Formula	System	Functional	Remark	net spin magnetic moment in charge state +2 [μB]	R_min(Si-Si) across the vacancy (charge +2) [Å]
an O vacancy near the interface of SiO2 on the polar faces of 4H-SiC (model 3)	3.8 Å into the amorphous SiO2 from interface 1, the Si face, (0001), of 4H-SiC against SiO2, at a site bonded to 2 Si	hybrid DFT (HSE06)	one site in one model; its rebonding leaves an atom further out short of a bond	0.00	5.30